Calculated properties

Within LAK, the neutral nitrogen vacancy (VN) (next to 3 Al and 1 In) in indium aluminum nitride In<sub>2</sub>AlN<sub>3</sub> (space group P3m1) (24-atom cell, chemical potentials of the pure elements) (remark: doubtful: it includes the strain energy of another functional's geometry) is found to have a ΔE<sub>f</sub> of 3.97 eV.

Within GGA-PBEsol, neutral hydrogen in an interstitial position (H<sub>i</sub>) in SiGe (space group P1) (32-site supercell, μ_Si at the Si-rich limit) is found to have a ΔE<sub>f</sub> of 1.34 eV.

Within DFT-LDA, the neutral sodium vacancy (VNa) in intermetallic NaGa<sub>4</sub> (space group I4/mmm) (25-site supercell, μ_Ga at the Ga-rich limit) (remark: doubtful: it includes the strain energy of another functional's geometry) is found to have a ΔE<sub>f</sub> of 0.70 eV.

Within r²SCAN, the neutral germanium vacancy (VGe) (next to 3 Ge and 1 Sn) in tin germanide SnGe<sub>3</sub> (space group Fmm2) (32-site supercell, μ_Sn at the Sn-rich limit) (remark: doubtful: a label or description may not fit the structure that was computed) is found to have a ΔE<sub>f</sub> of 1.93 eV.